| Crystal | Symmetry | Theory | Remark | Formation energy referenced to the P63/mmc phases of Sc2Pb and Mn2Pb [meV per atom] |
|---|---|---|---|---|
| ScMnPb | P63/mmc | LDA (VWN) | doubtful: it includes the strain energy of another functional's geometry | -140.4 |